First-principles data

[LDA] Cd₆ZnS₂Se₅ [R3m, no. 160], neutral Cd-site vacancy (VCd) (site 1 of 6), supercell size: 42 atoms: theoretical largest gap near E_F = 0.422 eV, theoretical energy gap between occupied and unoccupied states = 0.000 eV
[revTPSS] PtSeTe [C2/m, no. 12], In-on-Pt substitution (InPt) (next to 6 Se), x_In = 25%: D(E) averaged from about 0.4 eV below to about 0.4 eV above E_F = 0.317 states/eV per atom
[HSE06] Ga₃AlP₃Sb [Pmm2, no. 25], neutral antisite Al on the Sb sublattice (AlSb), supercell size: 32 atoms (remark: doubtful): net spin magnetization integrated over the cell = 0.000 μB
[r2SCAN] CsMnBiCl6 [P312], (11-20) surface, 10.2 Å film: theoretical E_g = 2.64 eV
[r2SCAN] Zr₂NbRh(110) [P4/mmm, no. 123], film thickness 9.3 Å: specific surface energy = 1.86 J m⁻²
[optPBE-vdW] SrCuIn₃(100) [I4mm, no. 107], film thickness 4.5 Å (remark: doubtful: it includes the strain energy of another functional's geometry): specific surface energy = 0.74 J m⁻²
[r2SCAN] Zr₂Sn(100) [P4/nmm, no. 129], film thickness 10.2 Å: average nearest-neighbor distance = 2.950 Å, film thickness measured between the outermost atomic centers = 8.534 Å, shortest interatomic distance = 2.870 Å
[WC] Mg₂CdY₃Au₂Ag [Amm2, no. 38]: D(E) averaged from about 0.4 eV below to about 0.4 eV above E_F = 0.734 states/eV per atom
[HSE06] In₂Al₄P₅As [P3m1, no. 156], Sn-on-In substitution (SnIn) (site 1 of 2), x_Sn = 25% (remark: doubtful: the moment doesn't fit the electron count, so bands are partly filled on this k-mesh): theoretical largest gap near E_F = 0.669 eV, theoretical energy gap between occupied and unoccupied states = 0.000 eV, net spin magnetization integrated over the cell = 0.556 μB, maximum atom-resolved spin moment = 0.104 μB
[r2SCAN+rVV10] V₂O₅ (divanadium pentoxide) [C2/m, no. 12], Cl-on-O substitution (Cl_{O}) (3-fold site), 1 of 20 replaced: energy of substitution = 2.32 eV
[r2SCAN+D3(BJ)] Bi2Sb4SeTe8 [C2/m], sheet, 2 layers: theoretical minimum vertical band gap = 0.643 eV
[r2SCAN] Sr₂HfPtO₆ [C2/m, no. 12]: theoretical largest gap near E_F = 2.180 eV, theoretical energy gap between occupied and unoccupied states = 2.180 eV